Computed values

4H-silicon carbide, Mo-for-C substitution, 4H polytype, hexagonal (h) C site, neutral, Mo relaxed off the site, like an interstitial beside a vacancy
functional: r2SCAN
smallest eigenvalue of the on-site force-constant matrix of Mo: 20.4 eV/Å²
Mo self-force constant in the principal direction of intermediate stiffness: 32.0 eV/Å²
Mo self-force constant along the stiffest principal axis: 41.1 eV/Å²

alpha-gallium(III) oxide in No. 167, Mo-for-Ga substitution, charge +3
functional: PBEsol
smallest eigenvalue of the on-site force-constant matrix of Mo: 31.9 eV/Å²
Mo self-force constant in the principal direction of intermediate stiffness: 40.2 eV/Å²
Mo self-force constant along the stiffest principal axis: 40.2 eV/Å²